First-principles data

Compound & Space group & Case & Functional & Remark & E_surf [J/m2] \\
\hline
Mg2Hg & Pnma & (100) surface & r2SCAN+rVV10 & - & 0.9 \\
orthorhombic CaAu10Al2 & No. 69 & (001) face & DFT (r2SCAN) & - & 0.9 \\
hexagonal TmIrSn & No. 189 & (10-10) face & DFT (r2SCAN) & - & 1.5 \\
tetragonal TbMn4Al8 & No. 139 & (001) face & DFT (r2SCAN) & - & 1.7 \\
orthorhombic SrGa2B2O7 & No. 63 & (001) face & DFT (r2SCAN) & - & 1.1 \\
defect chalcopyrite CdGa2Te4 & I-4 & (101) surface, another cut & r2SCAN+rVV10 & may be polar & 0.5 \\
monoclinic Li4Ni3Ti5O16 & No. 10 & (100) face & r2SCAN+U & - & 1.2 \\
orthorhombic TiTa4B6 & No. 65 & (101) face & DFT (r2SCAN) & - & 3.4 \\
orthorhombic KCuScTe3 & No. 63 & (021) face & DFT (r2SCAN) & - & 0.3 \\
monoclinic Zn2NiSeO6 & No. 15 & (22-1) face & r2SCAN+U & - & 1.0 \\
tetragonal Cu2InBSe4 & No. 82 & (100) face & DFT (r2SCAN) & - & 0.6 \\
Gd2B4O9 & P-1 & (010) surface & DFT (r2SCAN) & - & 0.9 \\
trigonal InSiS3 & No. 162 & (0001) face & r2SCAN+rVV10 & - & 0.1 \\
tetragonal Zr5CrSb2 & No. 140 & (310) face & DFT (r2SCAN) & - & 1.4 \\
Sr2AlNbO6 & Fm-3m & (100) surface & r2SCAN+rVV10 & - & 1.6 \\
trigonal Lu2O2S & No. 164 & (01-11) face & DFT (r2SCAN) & - & 0.9 \\